First-principles data

With r2SCAN+rVV10+SOC, we obtain for Pb2Sn2Se2STe (Amm2) an electron effective mass m* of 0.23 m_e.

With r2SCAN, we obtain for La3Al5SnO14 (P321) an electron effective mass m* of 0.55 m_e.

Calculations on Cs2CaH4 (I4/mmm) with PBEsol yield an electron effective mass m* of 0.61 m_e.

Calculations on SnGe3S4Se4 (P222) with MN15-L yield an electron effective mass m* of 0.53 m_e.

With HSE06+D3, we obtain for a sheet of TeO3 (C2/m) (3 layers) an electron effective mass m* of 0.41 m_e.

Calculations on HgGaAlS3Se (P1) with PBEsol yield an electron effective mass m* of 0.19 m_e.

Calculations on PbHf2ZrO7 (P21/m) with PBEsol yield an electron effective mass m* of 0.85 m_e.

With PBEsol, we obtain for sodium cyanide (Pnma) an electron effective mass m* of 1.89 m_e.

With r2SCAN+rVV10+SOC, we obtain for GaSeTe (P1) an electron effective mass m* of 0.26 m_e.

Calculations on B4Te3SeS4 (P1) with r2SCAN yield an electron effective mass m* of 0.51 m_e.

Calculations on HfZrTi2S8 (C2/m) with r2SCAN+D3(BJ) (remark: doubtful) yield an electron effective mass m* of 0.61 m_e.

Calculations on Li8Ba2Bi3Sb (Pm) with PBEsol (remark: doubtful) yield an electron effective mass m* of 0.37 m_e.

Calculations on Cu4Zn2Si2TeSe7 (P1) with r2SCAN yield an electron effective mass m* of 0.12 m_e.

Calculations on AlGaSSe2 (Cc) with r2SCAN yield an electron effective mass m* of 0.25 m_e.

Calculations on Li4ScIn3Te8 (C2/m) with r2SCAN yield an electron effective mass m* of 0.16 m_e.

Calculations on InGaSSe (P3m1) with LDA yield an electron effective mass m* of 0.14 m_e.

Calculations on Na3LiH4Se4 (P2) with HSE06 yield an electron effective mass m* of 0.38 m_e.

With rVV10, we obtain for HgVO3 (P-1) (remark: doubtful) an electron effective mass m* of 1.54 m_e.

With TPSS, we obtain for Ag4B4TeSSe6 (P1) an electron effective mass m* of 0.28 m_e.

With r2SCAN, we obtain for Lu3ScC2F4 (Cm) (remark: doubtful) an electron effective mass m* of 0.56 m_e.

Calculations on NbTeSeI2 (C2/m) with rev-vdW-DF2 yield an electron effective mass m* of 0.63 m_e.

With WC, we obtain for In2AlGaS4 (C2) (remark: doubtful: the gap is so narrow that the bands may be inverted) an electron effective mass m* of 0.25 m_e.

With optB88-vdW, we obtain for a sheet of LiH2N (C2/c) (2 layers) an electron effective mass m* of 0.58 m_e.

Calculations on a 2D slab of molybdenum ditelluride (P-6m2) (4-layer stack) with r2SCAN+rVV10 (remark: doubtful) yield an electron effective mass m* of 0.55 m_e.